crystal & symmetry & method & C$_{44}$ [GPa] & Poisson's ratio (Hill) & speed of sound (longitudinal, polycrystalline) [km s⁻¹] & transverse wave speed c$_{T}$ in a polycrystalline solid [km s⁻¹] & Θ$_{D}$ (elastic) [K] \\
\hline
Zn5S3Te2 & R3m & Stillinger-Weber (force field) & 27.66 & 0.338 & 5.614 & 2.775 & 324.0 \\